Simulation summary

At the HSE06 level, a (100) slab of BaMoO4 (P21/m) (thickness t = 13.8 Å) shows a nearest-neighbor distance averaged over all atoms of 1.902 angstrom, a film thickness t from the outermost nuclear positions of 12.21 angstrom and a shortest interatomic distance d_min of 1.729 angstrom.
According to LDA, a (110) slab of CaBi2O4 (C2/m) (thickness t = 13.3 Å) (remark: doubtful: it includes the strain energy of another functional's geometry) has an E_surf of 0.76 J/m².